Computed values

HSE06 predicts that copper at the silicon position (Cu_Si) in α-quartz silicon dioxide (charge +1, spin 2, about C2 symmetry, nucleus: O with 2 Si at 1.59 to 1.63 Å, 4.22 Å from the atom with the most spin, mean of 2 alike) (remark: a lower, rearranged state exists) has a local p-channel spin population (PAW-sphere projection) of 0.035 electrons.

HSE06 predicts that nitrogen at the oxygen position neighboring interstitial hydrogen (N_O–H_i) in zircon-type hafnium orthosilicate (charge +1, spin 1/2, about C1 symmetry, nucleus: O with 1 Si at 1.63 Å and 2 Hf at 2.14 to 2.30 Å, 2.5 Å from the atom with the most spin) (remark: this charge is never the stable one) has a local p-channel spin population (PAW-sphere projection) of 0.075 electrons.

HSE06 predicts that tungsten at the gallium position (W_Ga) in β-gallia (No. 12) (charge +2, spin 1/2, on the Ga site with 6 O at a mean 2.00 Å, about Cs symmetry, nucleus: O with 1 W at 1.91 Å and 2 Ga at 1.93 Å, 1.91 Å from the atom with the most spin) has a local p-channel spin population (PAW-sphere projection) of -0.014 electrons.

HSE06 gives interstitial Fe in monoclinic HfO2 (P21/c) (charge 0, spin 1, about C1 symmetry, nucleus: O with 1 Fe at 2.04 Å and 4 Hf at 2.16 to 2.32 Å, 2.04 Å from the atom with the most spin) a local p-channel spin population (PAW-sphere projection) of 0.007 electrons.

HSE06 predicts that a nitrogen vacancy defect neighboring interstitial hydrogen (Vac_N–H_i) in beta-silicon nitride (charge -3, spin 1/2, on the N site with 3 Si at a mean 1.74 Å, about Cs symmetry, nucleus: N with 3 Si at 1.68 to 2.06 Å, 2.06 Å from the atom with the most spin) has a local p-channel spin population (PAW-sphere projection) of 0.026 electrons.

HSE06 gives Al on Ga's site next to a vacancy of Ga in wurtzite GaN (P63mc) (charge -1, spin 1, about C1 symmetry, nucleus: N with 3 Ga at 1.86 to 1.87 Å, 3.47 Å from the atom with the most spin) a local p-channel spin population (PAW-sphere projection) of 0.051 electrons.

HSE06 gives Ge on Al's site next to interstitial H in α-Al2O3 (R-3c) (charge +1, spin 1/2, about C1 symmetry, nucleus: O with 3 Al at 1.85 to 1.96 Å and 1 Ge at 2.14 Å, 2.14 Å from the atom with the most spin) (remark: this charge is never the stable one) a local p-channel spin population (PAW-sphere projection) of 0.065 electrons.

HSE06 gives Co on Ga's site in InGaZnO4 (P2/m) (Ga and Zn ordered in rows, charge 0, spin 2, about Cs symmetry, nucleus: O with 1 Co at 1.87 Å, 1 Ga at 1.89 Å and 1 Zn at 2.01 Å, 1.87 Å from the atom with the most spin, mean of 2 alike) a local p-channel spin population (PAW-sphere projection) of 0.156 electrons.

HSE06 gives a nitrogen vacancy defect (Vac_N) in hexagonal boron nitride (at the measured lattice, charge 0, spin 1/2, about Cs symmetry, nucleus: N with 3 B at 1.43 to 1.46 Å, 3.78 Å from the atom with the most spin, mean of 2 alike) a local p-channel spin population (PAW-sphere projection) of 0.004 electrons.

HSE06 gives an oxygen antisite on the nitrogen site neighboring interstitial hydrogen (O_N–H_i) in disilicon dinitride oxide (No. 36) (charge +1, spin 1/2, about C1 symmetry, nucleus: N with 3 Si at 1.72 to 1.73 Å, 2.52 Å from the atom with the most spin) (remark: this charge is never the stable one) a local p-channel spin population (PAW-sphere projection) of 0.023 electrons.

HSE06 gives aluminum at the zirconium position (Al_Zr) in m-zirconium oxide (charge +1, spin 1, about C1 symmetry, nucleus: O with 3 Zr at 2.05 to 2.17 Å, 4.71 Å from the atom with the most spin) (remark: a lower, rearranged state exists) a local p-channel spin population (PAW-sphere projection) of 0.058 electrons.

HSE06 gives nitrogen at the oxygen position (N_O) in cassiterite (stannic oxide) (charge +3, spin 1, about C1 symmetry, nucleus: O with 3 Sn at 2.06 to 2.15 Å, 2.7 Å from the atom with the most spin) (remark: this charge is never the stable one) a local p-channel spin population (PAW-sphere projection) of 0.044 electrons.

HSE06 predicts that lithium at the zinc position neighboring a zinc vacancy defect (Li_Zn–Vac_Zn) in wurtzite zinc(II) oxide (No. 186) (charge -2, spin 1/2, about C1 symmetry, nucleus: O with 4 Zn at 1.97 to 1.99 Å, 3.01 Å from the atom with the most spin) has a local p-channel spin population (PAW-sphere projection) of 0.018 electrons.

HSE06 predicts that interstitial O next to interstitial O in 4H-SiC (P63mc) (4H polytype, charge -1, spin 1/2, about C1 symmetry, nucleus: O with 3 Si at 1.75 to 1.91 Å, part of the defect, 2.1 Å from the atom with the most spin) (remark: this charge is never the stable one) has a local p-channel spin population (PAW-sphere projection) of 0.259 electrons.

HSE06 gives lanthanum at the hafnium position (La_Hf) in ordered Hf0.5Zr0.5O2 (No. 7) (polar orthorhombic phase, Hf and Zr in alternate (001) planes, charge +2, spin 3/2, about C1 symmetry, nucleus: O with 2 Zr at 2.09 to 2.34 Å, 1 Hf at 2.20 Å and 1 O at 2.25 Å, 2.78 Å from the atom with the most spin) (remark: a lower, rearranged state exists; the defect's images may have set the spin's place) a local p-channel spin population (PAW-sphere projection) of 0.440 electrons.

HSE06 gives the nitrogen self-interstitial (N_i) in wurtzite aluminum nitride (No. 186) (charge 0, spin 1/2, about Cs symmetry, nucleus: N with 1 N at 1.36 Å and 3 Al at 1.84 to 2.23 Å, part of the defect, 1.36 Å from the atom with the most spin) a local p-channel spin population (PAW-sphere projection) of 0.157 electrons.